Hf4CuAg3Ge8 in I-42m was studied in GAM, where its average DOS within approximately ±0.4 eV of the Fermi level equals 0.359 states/eV per atom. Within HSE06, a neutral native P interstitial (P<sub>i</sub>) in PdPS in P2<sub>1</sub>3, #198 (24 atoms per supercell) is found to have an average DOS within approximately ±0.4 eV of the Fermi level of 0.326 states/eV per atom. Within rev-vdW-DF2, TaW3SSe7 in Pm is found to have an average DOS within approximately ±0.4 eV of the Fermi level of 0.275 states/eV per atom. Within r2SCAN+rVV10, a Sn dopant on a Ga site (SnGa) in Ti<sub>4</sub>AuGaC<sub>2</sub> in P-6m2, #187 (1 in every 4 substituted) is found to have an average DOS within approximately ±0.4 eV of the Fermi level of 0.529 states/eV per atom.